- Hg2STe (space group Cm): DFT-PBE average volume per atom 31.7 Å^3/atom
- AuCuSn2 (space group R3), -1% biaxial strain in the (0001) plane: PET-OMAD-S (machine-learned potential) average volume per atom 20.2 Å^3/atom